ωB97M-V/C-PCM//B3LYP-D4 gives H3O⁺-assisted Ge–O cleavage by aqueous HF in Ge(OH)2F-OSiH3 (a cluster model of oxidized SiGe) (extra explicit H2O: 3, etchant: 1 mol/L, preassociated, mechanism: associative) (remark: this method missed its lab check; the change with temperature is unreliable) a base-10 logarithm of the per-bond Eyring rate in s⁻¹ at 80 °C and a pre-associated etchant concentration of 1 mol L⁻¹ of 4.7.
r2SCAN-D4/SMD//B3LYP-D4 predicts that the reaction in which the F⁻ anion, accompanied by the NH4⁺ cation, splits the Si–O bond of Si(CH3)(OH)2–OSiH3 (a cluster model of a low-dielectric-constant organosilicate) in water (extra explicit H2O: 3, etchant: 1 mol/L, preassociated, mechanism: associative) (remark: this method missed its lab check) has a Gibbs free energy of association of the separated reactants into the reactant complex at 25 °C of 6.4 kJ mol⁻¹, a Gibbs free energy of the first transition state (Si-F bond formation) relative to the separated reactants at 25 °C of 50.5 kJ mol⁻¹, a relative Gibbs energy of the intermediate adduct (25 °C, separated reactants taken as zero) of 37.1 kJ mol⁻¹, a Gibbs free energy of TS2 (Si–O bond cleavage) relative to the separated reactants at 25 °C of 58.7 kJ mol⁻¹ and a product-complex free energy at 25 °C, referenced to the free reactants of 17.0 kJ mol⁻¹.
detailed balance with unit sticking on optB88-vdW//rev-vdW-DF2 gives AlH2Br adsorbed on Mo(110) (remark: the same calculation in rev-vdW-DF2 missed its lab check on binding energies; some starts fell apart, so it may be short-lived) a lg(k_des/s⁻¹) at T = 200 °C of -14.9, a lg(k_des/s⁻¹) at T = 300 °C of -9.4 and a lg(k_des/s⁻¹) at T = 400 °C of -5.6.
r2SCAN + Landauer transport predicts that Si replacing Ti at the (131) twin boundary of C54-type TiSi2 (2.74 solutes/nm², a < b < c setting) (remark: this method missed its lab check on pure metals' clean boundaries; may not be converged) has an increase in resistance-area product over the clean boundary of -0.13 fΩ m², a resistance–area product (RA) of 1.81 fΩ m², a mean probability of electron backscattering at the interface of 53.1 % and a G/A (Landauer) of 0.2926 ×10¹⁵ S/m².
DFT (PBEsol) predicts that Cd diffusion along the Σ5 (210)[001] symmetric tilt grain boundary in fcc Cu (remark: the same calculation in r2SCAN missed its lab check; may depend on the cell's width) has a Cd interstitial(cy) migration barrier along [001] of 1.35 eV and a Cd interstitial(cy) migration barrier along [1-20] of 1.35 eV.
r2SCAN-D4/SMD//B3LYP-D4 predicts that the Ge–H bond-breaking reaction of GeH(SiH3)F–H, a cluster model for SiGe, with HF2⁻(aq) (3 added explicit waters, c(etchant) = 1 mol/L, along the associative path) (remark: this method missed its lab check) has a Gibbs free energy of association of the separated reactants into the reactant complex at 25 °C of 13.3 kJ mol⁻¹, a relative Gibbs energy of the intermediate adduct (25 °C, separated reactants taken as zero) of 13.1 kJ mol⁻¹, a ΔG‡ of TS2 (Ge–H scission with H transfer, 25 °C) measured from the separated reactants of 99.0 kJ mol⁻¹ and a product-complex free energy at 25 °C, referenced to the free reactants of -14.2 kJ mol⁻¹.
ωB97M-V//ωB97X-D3(BJ) gives gaseous W(OMe)2 (name: dimethoxotungsten) (remark: a ground state's spin is unsure) a W 6s character of the orbital vacated on vertical ionization of 65 %, a W 5d character of the orbital vacated on vertical ionization of 33 % and a √⟨r²⟩ of the orbital emptied upon vertical ionization of 1.8 Å.
HSE06-D3(BJ)//r2SCAN+rVV10 predicts that the etch step (*Ge)2(*GeF)SiF + HF(g) → (*Ge)(*GeF)SiF2 + *GeH (HF breaking the Si-Ge back bond) on Si0.5Ge0.5(100)-(2×1), with one F on each dimer atom (at the Si that starts bonded to F at 1.59, Ge at 2.38, Ge at 2.38 and Ge at 2.46 Å, whose 2.38 Å bond breaks, 1.22 nm² cell) (remark: not checked against measurements; one random arrangement of the alloy) has a reactant adsorption energy (negative if bound) of -0.48 eV and a reaction energy from separated reactants to product of -0.55 eV.